DFT results

hybrid DFT (HSE06) run on wurtzite AlN (P6_3mc), aluminum-site silver (Ag_Al), charge +1, spin 3/2, about C3v symmetry, nucleus: N with 3 Al at 1.89 Å and 1 Ag at 2.13 Å, 2.13 Å from the atom with the most spin finished: ¹⁴N Fermi contact hyperfine constant = 5.96 MHz, dipolar hyperfine coupling T of ¹⁴N (A∥ = A_iso + 2T) = 6.77 MHz, quadrupolar coupling constant C_Q for nitrogen-14 = 3.89 MHz, η = 0.00, spin density integrated over the atom's Voronoi cell = 0.459 electrons, s-projected spin magnetization within the atom's PAW sphere = 0.012 electrons